Computed values

Task: estimate the optPBE-vdW result for copper gallium germanide (Cu3Ga8Ge4) (C2, No. 5).
Answer: computed bandgap 0.00 eV

Q: What does HSE12 give for intermetallic CoNi5 (P4/mmm, No. 123)?
A: The computed bandgap is 0.00 eV.

Task: estimate the r2SCAN+SOC result for a (11-20)-oriented Ta4AuC2As surface (P-6m2, No. 187) (8.1 Å film).
Answer: computed bandgap 0.00 eV

Task: estimate the vdW-DF2 result for the (010) surface of Ta3WMo (C2/m) (6.8 Å film).
Answer: computed bandgap 0.00 eV

Q: What does HSE06 hybrid DFT give for a (100)-oriented LaFe2PN surface (Cmcm, No. 63) (3.7 Å film)?
A: The computed bandgap is 0.00 eV.

Task: estimate the r2SCAN meta-GGA result for the (11-20) surface of KIrS2 (R-3m) (9.3 Å film).
Answer: computed bandgap 0.51 eV

Q: What does HSE06 hybrid DFT give for a (111) film of SrTl3 (about 8 Å thick)?
A: The computed bandgap is 0.00 eV.

Task: estimate the r2SCAN meta-GGA result for CaCo2B2N (I4/mmm, No. 139).
Answer: computed bandgap 0.00 eV

Q: What does DFT (PBEsol) give for the (110) surface of HgF2 (Fm-3m) (15.7 Å film)?
A: The computed bandgap is 0.95 eV.

Task: estimate the HISS result for a (11-20)-oriented TlMnSbI6 surface (P312, No. 149) (3.8 Å film).
Answer: computed bandgap 2.45 eV

Task: estimate the r2SCAN-L result for a slab cut parallel to the (10-11) plane of magnesium lanthanum arsenide (Mg2LaAs2) (about 10 Å thick (on the ordered crystal's own axes), with P for the outermost As).
Answer: computed bandgap 0.00 eV

Task: estimate the HSE06 hybrid DFT result for a (11-20)-oriented Hg3S2Se surface (P3m1, No. 156) (4.2 Å film).
Answer: computed bandgap 1.98 eV

Task: estimate the HISS result for a (11-20)-oriented intermetallic BaNiCu2 surface (R-3m, No. 166) (4.2 Å film).
Answer: computed bandgap 0.00 eV

Task: estimate the r2SCAN meta-GGA result for a (010)-oriented TiGeN2O surface (Cc, No. 9) (9.0 Å film).
Answer: computed bandgap 2.24 eV

Q: What does rMS-RPBEl give for ordered LiBSe1.5S0.5 (C2, No. 5)?
A: The computed bandgap is 2.56 eV.

Task: estimate the HSEsol result for a (101)-oriented intermetallic Y5PtZn4 surface (P4/mmm, No. 123) (13.8 Å film).
Answer: computed bandgap 0.00 eV